Simulation summary

compound	symmetry	theory	atomic volume [A^3/atom]
BaZn₃As₃	No. 223	r2SCAN	23.8
Rb₃LaU₂S₆	No. 12	r²SCAN+rVV10	29.2
ZnGa5Bi	P4/mmm	r2SCAN	20.3
Y3Rh5Si2	P4/mbm	r2SCAN	17.4
LiInVCl6	P-31c	r²SCAN+U	22.7
ScMgTi	No. 129	r2SCAN	21.5
Ir₂ZnAl	No. 225	r2SCAN	13.4
Mg₆HgCd₂	No. 189	r2SCAN	21.3